- Ta₂Nb₃N₅ (space group P6̄m2): DFT (PBE) (remark: doubtful) D(E) averaged from about 0.2 eV below to about 0.2 eV above E_F 0.068 states/eV per atom